DFT results

- (10-12) HfTa3C2 surface [P-3m1, no. 164]: r²SCAN surface energy 3.0 J m-2
- (110) CuIn5S8 thiospinel surface: r²SCAN surface energy 0.5 J m-2
- (100) CuInSnSe4 surface [I-4, no. 82]: r²SCAN+rVV10 surface energy 0.5 J m-2
- (011) TiW3P4 surface [Pm, no. 6]: PBEsol surface energy 1.9 J m-2
- RbNa2NbO4 [I-42m], (112) surface: r²SCAN surface energy 0.6 J m-2
- (110) FeTiTaO6 surface [P42nm, no. 102]: r²SCAN+U surface energy 0.8 J m-2
- (001) stannite Cu2CdSiTe4 surface [I-42m, no. 121]: r²SCAN+rVV10 (remark: may be polar) surface energy 1.0 J m-2
- (100) ScB3O6 surface [C2, no. 5]: r²SCAN surface energy 0.8 J m-2
- (100) spinel Y2MgTe4 surface: r²SCAN surface energy 0.5 J m-2
- (210) Sc3CdN surface [Pm-3m, no. 221]: r²SCAN surface energy 1.9 J m-2
- (11-21) Gd3CdAlS7 surface [P63, no. 173]: r²SCAN surface energy 0.7 J m-2
- (131) Pb6Te5 surface [C2/m, no. 12]: r²SCAN+rVV10 surface energy 0.3 J m-2
- (10-11) Hf2ZnN surface [P63/mmc, no. 194]: r²SCAN+rVV10 surface energy 2.0 J m-2
- (104) LaCu2Ge2 surface [I4/mmm, no. 139]: r²SCAN surface energy 1.1 J m-2
- (120) LiNb2O5 surface [P1, no. 1]: r²SCAN (remark: may be polar) surface energy 0.9 J m-2
- mu-Nb6Co7 [R-3m], (10-14) surface: r²SCAN+rVV10 surface energy 3.0 J m-2